DFT results

Ca2LaSe3 [Immm] by HSE06 hybrid DFT -> density of states within about 0.2 eV of the Fermi level 0.286 states/eV per atom, shear modulus (Hill average) 35.02 GPa, Young's modulus (Hill average) 87.42 GPa, Poisson's ratio (Hill average) 0.248, longitudinal speed of sound in a polycrystal 4.713 km/s, transverse speed of sound in a polycrystal 2.728 km/s